Simulation summary

DFT-HSE06 run on ordered Al0.625In0.125Ga0.25P0.25As0.75 (Pm) (remark: doubtful: it includes the strain energy of another functional's geometry) finished: energy of mixing from In3GaPAs3 and Al3GaPAs3 in the Pm structure = 3.795 meV/atom